amorphous InGaZnO4 (cooled at 3 K/ps), O atom (bonded to 1 In, 2 Ga and 1 Zn; 2.69 Å from the defect) at an O vacancy holding one H (charge +1; as H on metal; the missing O was bonded to 1 In, 1 Ga and 1 Zn; nearest metals In at 1.7 Å, Ga at 2.1 Å, Zn at 2.2 Å, Zn at 2.8 Å and Ga at 3.0 Å) by LAK on r2SCAN geometries (remark: such values missed their lab check; a learned potential made the glass) => quadrupole coupling C_Q of ¹⁷O -4.32 MHz